DFT results

- CaSi(BO₃)₂ [R3̄, #148]: DFT (r2SCAN) hole effective mass in the ab plane 3.2 m_e, m*_h,∥c 9.2 m_e
- CoSi₆₄ [R3̄m, #166]: DFT (r2SCAN) ⟨q_Bader⟩(Co) -0.10 e, ⟨q_Bader⟩(Si) 0.00 e
- Sr2Ga3Al5 [P-4m2]: DFT (r2SCAN) unscreened Drude plasma energy 4.24 eV, minimum unscreened plasma energy over polarizations 2.07 eV, position of the lowest plasmon resonance 12.96 eV, solar absorptance of an opaque sample 40 %, daylight transmittance of a 10 nm film 13 %, bandwidth of hyperbolic dispersion 0.26 eV
- YHf2Ga9 [P4/mmm]: DFT (r2SCAN) interband ε_2 at 0.5 eV 158, interband ε_2 at 0.75 eV 66, interband ε_2 at 1 eV 35, interband ε_2 at 1.25 eV 26, interband ε_2 at 1.5 eV 21, interband ε_2 at 2 eV 23
- La₃Pd₅ [P6̄2m, #189]: DFT (r2SCAN) ⟨q_Bader⟩(La) 1.50 e, ⟨q_Bader⟩(Pd) -0.90 e
- Bi₄GeS₇ [P3̄m1, #164]: r2SCAN+rVV10 single-crystal elastic constant C11 99.6 GPa, single-crystal elastic constant C12 27.8 GPa, single-crystal elastic constant C13 20.4 GPa, single-crystal elastic constant C33 40.3 GPa, single-crystal elastic constant C44 19.1 GPa, single-crystal elastic constant C14 9.1 GPa
- NbTe3O9 [Cc]: r2SCAN shifted to the HSE06 gap refractive index n for 589 nm light polarised at 18° to the c axis 1.82, index of refraction at 48° to the a-axis for a wavelength of 589 nm 2.12, refractive index n along [010] at λ = 589 nm 2.28
- cobalt blue (CoAl₂O₄): r2SCAN+U mean combined spin moment of each Co atom and the polarization it induces 3 Bohr magnetons
- La₂ScGaO₆ [P2₁/c, #14]: hybrid DFT (HSE06) calculated band gap E_g 6.2 eV
- Ta₂GaN [P6₃/mmc, #194]: DFT (r2SCAN) density of states at the Fermi level with spin-orbit coupling 0.30 per eV per atom
- Na3Sm2TmS6 [C2/m]: r2SCAN shifted to the HSE06 gap n(0) 2.22, high-frequency dielectric constant ε_∞ 4.94, refractive index n (λ = 589 nm) 2.33, Δn (long-wavelength limit) 0.120, birefringence Δn at 589 nm 0.149, Abbe's number 15
- Cs₂AcBiSe₄ [P2/m, #10]: r2SCAN shifted to the HSE06 gap with spin–orbit coupling n(0) 2.59, high-frequency dielectric constant ε_∞ 6.72, refractive index n (λ = 589 nm) 3.16, Δn (long-wavelength limit) 0.219, birefringence Δn at 589 nm 0.586, photon energy at which the direct absorption coefficient reaches 1 μm⁻¹ 2.11 eV